{"formula": "Nb on W's site in free-standing monolayer WSe2 (2H) under 4% biaxial tension", "xc": "r2SCAN+rVV10", "remark": "a lower bound, as the guest's own compounds aren't counted; not checked against measurements", "ΔEf, neutral charge state, W-rich, Nb supplied by bcc Nb [eV]": -1.37, "ΔEf, neutral charge state, Se-rich, Nb supplied by bcc Nb [eV]": -2.85}
{"formula": "the gas-phase dissociative electron attachment e⁻ + AlH2Ph → AlH2⁻ + Ph", "xc": "r2SCAN-D4//ωB97X-D3(BJ)", "remark": "not checked against measurements", "minimum energy thermochemically required for the reaction at 0 K [eV]": 2.73}
{"formula": "Ge(111) surface covered with adsorbed hydrogen", "case": "reaction SiHCl3(g) + H* → SiHCl2* + HCl(g) (exchange with a surface group; the two bonds swap partners) at a surface Ge atom, surface supercell of 1.25 nm²", "xc": "r2SCAN+rVV10", "remark": "not checked against measurements", "ΔE‡ (from the adsorbed state) [eV]": 1.98, "apparent activation energy (TS relative to the separated reactants) [eV]": 1.74, "reverse barrier from the adsorbed products [eV]": 1.46, "Ea,overall incl. desorption (largest energy increase from any state to a later one) [eV]": 1.98}
{"formula": "interstitial H near the interface of nitrided SiO2 on 4H-SiC(11-20)", "case": "z = 3.8 Å into a-SiO₂ (z = 0 at interface 2), nearest bonded atoms 1 N at q = +1 and 1 Si at q = -1", "xc": "HSE06", "remark": "one site in one model; its depth differs with its charge; this method missed its lab check", "thermodynamic transition level ε(+1/-1) relative to the 4H-SiC valence band maximum [eV]": 2.59, "(+1/-1) level below EC of 4H-SiC [eV]": 0.54, "(+1/-1) charge transition level above the a-SiO₂ VBM [eV]": 5.17, "Ec − E(+1/-1), amorphous SiO₂ [eV]": 2.30}
{"formula": "diamond cubic Si", "sg": "Fd-3m", "case": "interstitial H next to interstitial O, charge 0, spin 1/2, about Cs symmetry, nucleus: Si with 1 H at 1.56 Å, 1 O at 1.62 Å and 2 Si at 2.30 Å, 3.02 Å from the atom with the most spin", "xc": "PBEsol on HSE06 geometries", "remark": "this charge is never the stable one; probably depends on the cell's size", "Voronoi spin population of the atom [electrons]": 0.059}
{"formula": "rock salt GaN with Sc on 25% of the cation sites", "case": "stress-free, one quasi-random Ga36Sc12N48 cell", "xc": "PBEsol", "remark": "the same calculation in r2SCAN+rVV10 missed its lab check", "relative energy with respect to the wurtzite phase [meV per formula unit]": 419.8}
{"formula": "a-InGaZnO₄ with OH coverage of 6.9 nm⁻²", "case": "surface Zn atom (bonded to 4 O; 2.6 Å below the adsorbate-free surface's top heavy atom) beside the adsorbed product of the step O-H* + O-Mg(C5H5)* → (O)2Mg* + CpH (earlier: MgCp2 binds at O-H and loses Cp as CpH), adsorbate coverage of 0.86 per nm²", "xc": "PBEsol ΔSCF on r2SCAN+rVV10 geometries", "remark": "its lab check passed, but had no case like this; one small patch, and a learned potential made the glass; the surface is metastable, as it has a lower form; the product may have lower forms", "Zn 2p3/2 binding energy shift relative to the substrate peak [eV]": 0.49}
{"formula": "methylated amorphous SiO₂ with 2.8 Si-CH₃/nm² and 1.4 OH/nm² (model of SiOCH)", "case": "reaction [CH3O3S]* + Ru(tmm)(CO)3 → [CH3O3S]Ru(tmm)(CO)2* + CO (Ru(tmm)(CO)3 = tricarbonyl(trimethylenemethane)ruthenium) at a full inhibitor layer of methanesulfonic acid (bound by MeSO3H + OH* → CH3SO3* + H2O; 0.7 per nm²), in-plane cell area 1.45 nm², pressure of the gas 10 Pa", "xc": "transition-state theory on HSE06-D3(BJ)//r2SCAN+rVV10", "remark": "not checked against measurements; an unconfirmed saddle; one patch of a glass that a learned potential made; the slab may have a lower form; with estimated vibrations", "log10 of the surface reaction rate constant relative to the adsorbed state, k in s⁻¹, T = 250 °C": -5.6}